Q: What does LAK on r²SCAN geometries give for a Ga atom (bonded to 3 O; to 4 O without the defect; 2.76 Å from the defect) at an O vacancy (charge +2; the missing O was bonded to 2 Ga and 1 Zn; nearest metals Ga at 2.3 Å, Ga at 2.8 Å, Zn at 3.4 Å and In at 4.0 Å) in InGaZnO4 in a low-density amorphous state at 5.24 g/cm³ (remark: such values missed their lab check; a learned potential made the glass)?
A: The ⁷¹Ga quadrupolar coupling constant C_Q is 60.6 MHz.

Q: What does HSE06 on r²SCAN geometries give for a Ga atom (with a share of the trapped electrons; neighbours O at 1.83, 1.87 and 1.89 Å; nearest metal In at 2.62 Å; 4.23 Å from the defect) at interstitial H (charge -1; as a hydroxyl; nearest metals In at 2.8 Å, In at 2.8 Å, In at 2.9 Å, In at 3.0 Å and In at 3.1 Å) in amorphous In-Ga-Zn-O (In:Ga:Zn = 2:1:1) (remark: such values missed their lab check; a learned potential made the glass; it may ionize in a larger cell; metals trap two of the electrons, and in HSE06 such forms are almost never as stable as charge +1; includes a lasting rearrangement of the glass)?
A: The ⁷¹Ga quadrupolar coupling constant C_Q is 14.8 MHz and the ηQ is 0.57.